Task: estimate the ωB97M-V//ωB97X-D3(BJ) result for the gas-phase ligand exchange RuOF4 + SiCl4 → RuOClF3 + SiCl3F (remark: not checked against measurements).
Answer: H(products) − H(reactants) at 298 K -88.6 kJ mol⁻¹, ΔG_rxn (100 °C, 1 bar) -96.9 kJ mol⁻¹, ΔG_rxn (200 °C, 1 bar) -99.1 kJ mol⁻¹, ΔG_rxn (300 °C, 1 bar) -101.3 kJ mol⁻¹ and ΔG_rxn (400 °C, 1 bar) -103.5 kJ mol⁻¹

Q: What does ωB97M-V//ωB97X-D3(BJ) give for the reaction of SiHF3 with H2 to form SiH2F2 and HF in the gas phase?
A: The H(products) − H(reactants) at 298 K is 148.3 kJ mol⁻¹, the ΔG_rxn (100 °C, 1 bar) is 138.2 kJ mol⁻¹, the ΔG_rxn (200 °C, 1 bar) is 135.7 kJ mol⁻¹, the ΔG_rxn (300 °C, 1 bar) is 133.5 kJ mol⁻¹ and the ΔG_rxn (400 °C, 1 bar) is 131.4 kJ mol⁻¹.

Q: What does r2SCAN-D4//ωB97X-D3(BJ) give for the reaction of ScBr3 with H2O2 to form Sc(OOH)Br2 and HBr in the gas phase (remark: the same calculation in ωB97M-V missed its lab check on transition metals' reaction enthalpies)?
A: The H(products) − H(reactants) at 298 K is -23.0 kJ mol⁻¹.

Task: estimate the ωB97M-V//ωB97X-D3(BJ) result for the gas-phase abstraction Ru(cod)(CO)3 + NH2 → Ru(cyclo[CH2CH2CHCHCH2CHCHCH])(CO)3 + NH3 (cod: 1,5-cyclooctadiene) (remark: this method missed its lab check on transition metals' reaction enthalpies).
Answer: H(products) − H(reactants) at 298 K -94.3 kJ mol⁻¹, ΔG_rxn (100 °C, 1 bar) -96.8 kJ mol⁻¹, ΔG_rxn (200 °C, 1 bar) -97.4 kJ mol⁻¹, ΔG_rxn (300 °C, 1 bar) -98.0 kJ mol⁻¹ and ΔG_rxn (400 °C, 1 bar) -98.6 kJ mol⁻¹

Q: What does PBE0-D3(BJ)//ωB97X-D3(BJ) give for the vapor-phase conversion of RuCl4 and Zn(C2H5)2 into Ru(C2H5)Cl3 and Zn(C2H5)Cl by exchange of ligands (remark: not checked against measurements; a ground state's spin is unsure)?
A: The H(products) − H(reactants) at 298 K is -148.1 kJ mol⁻¹.

Task: estimate the PW6B95-D3(BJ)//ωB97X-D3(BJ) result for the gas-phase protolysis Ru(OH)2Cl2 + H2O → Ru(OH)3Cl + HCl (remark: the same calculation in ωB97M-V missed its lab check on transition metals' reaction enthalpies).
Answer: H(products) − H(reactants) at 298 K 19.5 kJ mol⁻¹

Task: estimate the r2SCAN-D4//ωB97X-D3(BJ) result for the reaction of NiClI with HI to form NiI2 and HCl in the gas phase (remark: the same calculation in ωB97M-V missed its lab check on transition metals' reaction enthalpies).
Answer: H(products) − H(reactants) at 298 K -23.8 kJ mol⁻¹

Q: What does r2SCAN-D4//ωB97X-D3(BJ) give for the gas-phase oxidative addition CuCp + SiH2Cl2 → CuH(SiHCl2)Cp (remark: the same calculation in ωB97M-V missed its lab check on transition metals' reaction enthalpies; a species has a lower, rearranged form; a species is a high-lying triplet, not what would really form)?
A: The H(products) − H(reactants) at 298 K is 70.8 kJ mol⁻¹.